Calculated properties

transition-state theory on rev-vdW-DF2//r²SCAN+rVV10 predicts that the reaction CF3C2H4SH → C3H4F3S* + H* (by S-H scission, opening one of the surface's Si-O bonds) on a-SiO2 (4.1 OH/nm²) (surface cell area 1.45 nm², p = 10 Pa) (remark: this method missed its lab check on sticking probabilities; a lower path may exist; one patch of a glass that a learned potential made; the product can fall back, so it assumes a further step that takes 1 s; the slab has a lower form; with estimated vibrations) has a log10 of the site-normalised net rate (s⁻¹) at 150 °C, parallel reactions not considered of -11.7, a log10 of the site-normalised net rate (s⁻¹) at 250 °C, parallel reactions not considered of -12.1, a log10 of the site-normalised net rate (s⁻¹) at 350 °C, parallel reactions not considered of -12.5 and a log10 of the site-normalised net rate (s⁻¹) at 450 °C, parallel reactions not considered of -12.7. transition-state theory on optB88-vdW//r²SCAN+rVV10 predicts that the reaction [C4H9S]* + Hf(NMe2)4 → NMe2* + [C4H9S]Hf(NMe2)3 (Hf(NMe2)4 = tetrakis(dimethylamido)hafnium) at a full inhibitor layer of butanethiol (bound by BuSH + OH* → C4H9S* + H2O; 2.7 per nm²) on a-TiO2 (4.1 OH/nm²) (surface cell area 1.46 nm², p = 10 Pa) (remark: not checked against measurements; no saddle was found; one patch of a glass that a learned potential made; the adsorbed product is only the whole precursor, with a bridging ligand; the products lie above the transition state; with estimated vibrations) has a log10 of the site-normalised net rate (s⁻¹) at 150 °C, parallel reactions not considered of -3.8, a log10 of the site-normalised net rate (s⁻¹) at 250 °C, parallel reactions not considered of 0.8 and a log10 of the site-normalised net rate (s⁻¹) at 350 °C, parallel reactions not considered of 1.4. transition-state theory on r²SCAN+rVV10 gives the reaction N-H* + Hf(MeCp)2Me(OMe) → N-Hf(MeCp)2Me* + MeOH (Hf(MeCp)2Me(OMe) = methoxo(methyl)bis(methylcyclopentadienyl)hafnium) at a full inhibitor layer of acetic acid (bound by AcOH + NH2* → C2H3O2* + NH3; 4.3 per nm²), less one molecule per cell, on amorphous Si3N4 with 4.3×10¹⁴ cm⁻² NH2 and 4.3×10¹⁴ cm⁻² NH (surface cell area 1.16 nm², p = 10 Pa) (remark: not checked against measurements; a spectator ligand has slipped on or left its metal; its edge-sharing tetrahedra may be unusually reactive; one patch of a glass that a learned potential made; the slab has a lower form; with estimated vibrations) a log10 of the site-normalised net rate (s⁻¹) at 150 °C, parallel reactions not considered of -21.9, a log10 of the site-normalised net rate (s⁻¹) at 250 °C, parallel reactions not considered of -18.7 and a log10 of the site-normalised net rate (s⁻¹) at 350 °C, parallel reactions not considered of -16.5. transition-state theory on r²SCAN+rVV10 gives the reaction SiH3(NiPr2) → SiH3* + NiPr2* (SiH3(NiPr2) = (diisopropylamino)silane) on bare Ru(0001) (1.01 nm² cell, gas at 10 Pa) (remark: this method missed its lab check on sticking probabilities; a lower, reacted state exists; other bonds change too; with estimated vibrations) a log10 of the site-normalised net rate (s⁻¹) at 150 °C, parallel reactions not considered of 4.3, a log10 of the site-normalised net rate (s⁻¹) at 250 °C, parallel reactions not considered of 4.3, a log10 of the site-normalised net rate (s⁻¹) at 350 °C, parallel reactions not considered of 4.3 and a log10 of the site-normalised net rate (s⁻¹) at 450 °C, parallel reactions not considered of 4.2.